{"formula": "C15H13Cl2N5Zn", "sg": "C2/c", "xc": "r2SCAN+rVV10", "volume [Å³/atom]": 11}
{"formula": "Cr-Rh-Ir compound Cr4Rh5Ir4", "sg": "I4/m", "xc": "r²SCAN", "nearest neighbours (Cr–Rh) [Å]": 2.63, "nearest neighbours (Cr–Ir) [Å]": 2.66}
{"formula": "HoCuW2O8 (holmium copper tungsten oxide)", "sg": "P2/c", "xc": "r²SCAN", "formation energy [eV/atom]": -2.5}
{"formula": "Y-Ni-Ru compound Y4Ni2Ru", "sg": "C2/m", "xc": "r²SCAN", "mean Bader basin volume (Y) [Å³]": 17.8, "mean Bader basin volume (Ni) [Å³]": 26.5, "mean Bader basin volume (Ru) [Å³]": 32.4}
{"formula": "KLiFeCl5 (potassium lithium iron chloride)", "sg": "C2/c", "xc": "r2SCAN+U+rVV10", "electron density of states mass [m_e]": 22, "effective density of conduction states at 300 K [per cm³]": 2.7e+21, "distance to the next conduction band of its spin [eV]": 0.00, "hole mass [m_e]": 12, "hole density of states mass [m_e]": 8.8, "effective density of valence states at 300 K [per cm³]": 6.6e+20}
{"formula": "ZrS2 (zirconium disulfide)", "sg": "P2_1/m", "xc": "r²SCAN", "field gradient Vzz (Zr) [×10²¹ V/m²]": -4.57, "field gradient's asymmetry (Zr)": 0.34, "quadrupole coupling size (Zr) [MHz]": 19.5, "highest NQR line (Zr) [MHz]": 5.71}
{"formula": "Sr2GeSe3", "sg": "C2/c", "xc": "r2SCAN+rVV10", "formation energy [eV/atom]": -1.6}
{"formula": "CoIrZnGe (cobalt iridium zinc germanide)", "sg": "F-43m", "xc": "r²SCAN", "states at Fermi level with spin-orbit coupling [per eV per atom]": 0.29}
{"formula": "Sb2Po2S", "sg": "R-3m", "xc": "HSE", "calculated band gap with spin-orbit coupling [eV]": 0.06}
{"formula": "Cs2Mn3ScF12 (cesium manganese scandium fluoride)", "sg": "R-3m", "xc": "r2SCAN+U", "site moments (Mn) [μB]": 3.95}
{"formula": "Ag-In-Ga compound Ag8In4Ga", "sg": "Pmm2", "xc": "r²SCAN", "reflectance (450 nm) [%]": 75, "reflectance (550 nm) [%]": 80, "reflectance (633 nm) [%]": 82, "reflectance (650 nm) [%]": 83}
{"formula": "TlAsO2", "sg": "Cc", "xc": "r2SCAN+rVV10", "electrons per atom (filled shells, Tl 6s)": 1.7, "band centre from the valence band top (filled shells, Tl 6s) [eV]": -3.11, "electrons per atom (filled shells, Tl 6p)": 0.8, "band centre from the valence band top (filled shells, Tl 6p) [eV]": -2.92, "electrons per atom (filled shells, As 4s)": 1.3, "band centre from the valence band top (filled shells, As 4s) [eV]": -7.18}
{"formula": "Pd4PtSb2 (palladium platinum antimonide)", "sg": "P4/mmm", "xc": "r²SCAN", "absorption of a small sphere in water (400 to 700 nm) [μm²/μm³]": 16, "absorption of a small sphere in water (700 to 1350 nm) [μm²/μm³]": 5.8}
{"formula": "TlZnRhF6", "sg": "Imma", "xc": "r²SCAN", "distance to the next valence band [eV]": 0.06}
{"formula": "K2Co(SeO3)2", "sg": "C2/m", "xc": "HSE", "sizes of the largest moments within atomic spheres (Co) [μB]": 2.66}
{"formula": "Ni3(O2)4", "sg": "R-3", "xc": "r²SCAN", "mean spins with what they induce (Ni) [μB]": 1.41}
{"formula": "BaSn(PO4)2", "sg": "C2/m", "xc": "r²SCAN", "bulk over shear modulus": 1.65, "longitudinal sound speed [km/s]": 5.34, "transverse sound speed [km/s]": 3.09, "mean sound speed [km/s]": 3.43, "Debye temperature [K]": 422, "minimum lattice thermal conductivity [W/(m K)]": 1.1}
{"formula": "K2PdBrCl3", "sg": "Amm2", "xc": "r2SCAN+rVV10", "mean Bader charge (K) [e]": 0.86, "mean Bader charge (Pd) [e]": 0.58, "mean Bader charge (Br) [e]": -0.50, "mean Bader charge (Cl) [e]": -0.60}
{"formula": "Ba2SrAs4 (barium strontium arsenide)", "sg": "Fdd2", "xc": "r2SCAN+rVV10", "calculated least direct gap [eV]": 0.79}
{"formula": "Co-Ni compound Co3Ni", "sg": "P-6m2", "xc": "r²SCAN", "mean interband ε2 from 800 to 2500 nm": 32}
{"formula": "C11H13N5O5", "sg": "P1", "xc": "r2SCAN+rVV10", "distance to the next valence band [eV]": 0.04}
{"formula": "K2TlIrBr6", "sg": "R-3", "xc": "r2SCAN+rVV10 shifted to the HSE06 gap", "onset of direct absorption at 1 per μm [eV]": 2.85, "calculated onset above band gap [eV]": 0.17, "onset of direct absorption at 10 per μm [eV]": 3.50, "direct absorption at 589 nm [per μm]": 0.00, "efficiency of an ideal solar cell 0.5 μm thick by direct absorption [%]": 5.9}
{"formula": "Fe2ZrF8", "sg": "C2/m", "xc": "r2SCAN+U", "elastic constant (C44) [GPa]": 15.9, "elastic constant (C55) [GPa]": 12.1, "elastic constant (C66) [GPa]": 10.8, "elastic constant (C15) [GPa]": -25.0, "elastic constant (C25) [GPa]": -3.6, "elastic constant (C35) [GPa]": -11.7}
{"formula": "C15H14O4", "sg": "P-1", "xc": "r2SCAN+rVV10", "calculated band gap [eV]": 3.3}
{"formula": "CsK5F6 (cesium potassium fluoride)", "sg": "C2/m", "xc": "r²SCAN", "mean Bader charge (Cs) [e]": 0.88, "mean Bader charge (K) [e]": 0.87, "mean Bader charge (F) [e]": -0.88}
{"formula": "Sc2MnAg", "sg": "P4/mmm", "xc": "r²SCAN", "volume [Å³/atom]": 20}
{"formula": "TmMoO4Cl", "sg": "C2/m", "xc": "r²SCAN", "quadrupole coupling size (Cl) [MHz]": 8.39, "highest NQR line (Cl) [MHz]": 4.34}
{"formula": "Na2TlCeSe4 (sodium thallium cerium selenide)", "sg": "P2/m", "xc": "r2SCAN+rVV10", "site moments (Ce) [μB]": 0.74}
{"formula": "ZrTiCo2", "sg": "P4/mmm", "xc": "r²SCAN", "plasma frequency [eV]": 4.47, "rms Fermi velocity [×10⁵ m/s]": 4.53, "resistivity times mean free path [×10⁻¹⁶ Ω m²]": 11.8, "lowest plasma frequency [eV]": 4.07, "highest plasma frequency [eV]": 4.65, "resistivity times mean free path along best axis [×10⁻¹⁶ Ω m²]": 10.8}
{"formula": "Hf2ON2", "sg": "P1", "xc": "r²SCAN", "shear modulus [GPa]": 108, "Young's modulus [GPa]": 280, "Poisson ratio": 0.29, "density [g/cm³]": 10.5, "hydrostatic bulk modulus [GPa]": 225, "universal anisotropy index": 0.02}
{"formula": "AgMgBr4 (silver magnesium bromide)", "sg": "P-1", "xc": "r2SCAN+rVV10 shifted to the HSE06 gap", "refractive index at 589 nm (at 52° from a)": 1.74, "refractive index at 589 nm (at 38° from a)": 2.18, "refractive index at 589 nm (at 28° from c)": 2.96}
{"formula": "CsNaLaCl5", "sg": "C2/c", "xc": "r2SCAN+rVV10", "electrons per atom (filled shells, Cs 5p)": 6.0, "band centre from the valence band top (filled shells, Cs 5p) [eV]": -5.59, "electrons per atom (filled shells, La 5d)": 1.5, "electrons per atom (filled shells, La 4f)": 0.2, "band centre from the valence band top (filled shells, La 4f) [eV]": -0.58, "electrons per atom (filled shells, Cl 3p)": 5.6}